DFT results

Calculations on Cd2SiGeAs4 [I-4] with DFT-LDA yield a v_t (polycrystal) of 2.469 km s⁻¹ and an elastic-constant Debye temperature T_D of 285.2 K.

Calculations on PdAg3 [Pm-3m] with EAM (force field) yield a v_t (polycrystal) of 1.833 km s⁻¹ and an elastic-constant Debye temperature T_D of 241.8 K.

With PET-MAD-S 1.6 (machine-learned potential), we obtain for Na9Sb2P [Immm] a v_t (polycrystal) of 2.359 km s⁻¹ and an elastic-constant Debye temperature T_D of 268.4 K.

Calculations on Ga5PAs4 [R3m] with GGA-PBE yield a v_t (polycrystal) of 2.951 km s⁻¹ and an elastic-constant Debye temperature T_D of 341.5 K.

With rigid-ion Morse (force field), we obtain for ZnMg3Ge4O12 [C2] a v_t (polycrystal) of 3.082 km s⁻¹ and an elastic-constant Debye temperature T_D of 450.5 K.

Calculations on Pt3PdSc4Sb4 [P-43m] with MACE-MPA-0 (machine-learned potential) yield a v_t (polycrystal) of 2.315 km s⁻¹ and an elastic-constant Debye temperature T_D of 276.9 K.

Calculations on AlGaInYN4 [Cm] with PET-OMAD-S (machine-learned potential) yield a v_t (polycrystal) of 2.915 km s⁻¹ and an elastic-constant Debye temperature T_D of 407.7 K.

With GGA-PBEsol, we obtain for Ni4Ti4SiGe3 [P-43m] a v_t (polycrystal) of 3.799 km s⁻¹ and an elastic-constant Debye temperature T_D of 516.5 K.

Calculations on Na3Ba3Bi2P [P-6] with SevenNet-l3i5 (machine-learned potential) yield a v_t (polycrystal) of 1.689 km s⁻¹ and an elastic-constant Debye temperature T_D of 172.0 K.

Calculations on SiC7 [P-43m] with GFN1-xTB (tight binding) yield a v_t (polycrystal) of 9.191 km s⁻¹ and an elastic-constant Debye temperature T_D of 1584 K.

With MACE-MPA-0 (machine-learned potential), we obtain for Al3Pt2Pd2Ge [P1] a v_t (polycrystal) of 2.254 km s⁻¹ and an elastic-constant Debye temperature T_D of 306.8 K.

With MACE-MPA-0 (machine-learned potential), we obtain for Al3As2PO12 [C2] a v_t (polycrystal) of 3.117 km s⁻¹ and an elastic-constant Debye temperature T_D of 416.3 K.

Calculations on Li2AgCu2Cl5 [C2/m] with GGA-PBE yield a v_t (polycrystal) of 1.404 km s⁻¹ and an elastic-constant Debye temperature T_D of 168.4 K.

Calculations on Zn4Li4AsP3 [P-43m] with PET-OMAD-S (machine-learned potential) yield a v_t (polycrystal) of 3.509 km s⁻¹ and an elastic-constant Debye temperature T_D of 461.1 K.

Calculations on Ga3P2N [Cmc2_1] with GGA-PBEsol yield a v_t (polycrystal) of 3.662 km s⁻¹ and an elastic-constant Debye temperature T_D of 474.1 K.

Calculations on Cd3ZnTeSe2S [Cm] with PET-OMAD-S (machine-learned potential) yield a v_t (polycrystal) of 1.764 km s⁻¹ and an elastic-constant Debye temperature T_D of 196.7 K.

Calculations on In4P3N [P-43m] with GGA-PBE yield a v_t (polycrystal) of 2.546 km s⁻¹ and an elastic-constant Debye temperature T_D of 295.4 K.

Calculations on AlGaAsP [I2_12_12_1] with GGA-PBE yield a v_t (polycrystal) of 3.424 km s⁻¹ and an elastic-constant Debye temperature T_D of 402.4 K.

Calculations on Co3Sr2BaO6 [C2] with PET-OMat-S (machine-learned potential) yield a v_t (polycrystal) of 2.389 km s⁻¹ and an elastic-constant Debye temperature T_D of 315.4 K.

Calculations on Zr6TaHfSi8 [Pm] with MACE-MPA-0 (machine-learned potential) yield a v_t (polycrystal) of 3.915 km s⁻¹ and an elastic-constant Debye temperature T_D of 499.8 K.

Calculations on YNaSeS [Cm] with SevenNet-0 (machine-learned potential) yield a v_t (polycrystal) of 2.431 km s⁻¹ and an elastic-constant Debye temperature T_D of 277.0 K.

Calculations on InAl3Ni2Co2 [I4mm] with PET-OMat-S (machine-learned potential) yield a v_t (polycrystal) of 2.939 km s⁻¹ and an elastic-constant Debye temperature T_D of 419.5 K.

Calculations on PtPd3Se4S4 [P-1] with MACE-MPA-0 (machine-learned potential) (remark: doubtful: it relaxed to a cell whose proportions differ from the given one's by over 8%) yield a v_t (polycrystal) of 1.806 km s⁻¹ and an elastic-constant Debye temperature T_D of 208.0 K.

Calculations on Ga2AsBr [Pmn2_1] with GGA-PBEsol yield a v_t (polycrystal) of 1.459 km s⁻¹ and an elastic-constant Debye temperature T_D of 161.0 K.